Calculated properties

At the DD-r²SCAN level, a defect pair of N incorporated on the O sublattice and a vacancy on the O sublattice in m-hafnium(IV) oxide (on the O site with 4 Hf neighbours at a mean 2.20 Å and the O site with 3 Hf neighbours at a mean 2.08 Å, net spin 0 μB at charge +1 and 1 μB at charge 0) (remark: the host also self-traps holes; such values missed their lab check) shows a vertical photoluminescence energy for hole capture at charge 0 of 3.24 eV and a vertical optical ionization energy, hole to the valence band, initial charge state +1 of 5.67 eV.